Calculated properties

At the scalar-relativistic PBE0 level, the Co–Ge pair (neutral atoms, isolated) (collision: head-on, energy: CM frame, electronic state: lowest found) (remark: not checked against measurements) shows a r_min at 1000 eV of 0.547 Å and a r_min at 3000 eV of 0.3863 Å.
According to scalar-relativistic MP2, the Na–V pair (neutral atoms, isolated) (collision: head-on, energy: CM frame, electronic state: lowest found) (remark: not checked against measurements; less sure, as one determinant describes the pair poorly) has a r_min at 1 eV of 2.017 Å and a r_min at 3 eV of 1.745 Å.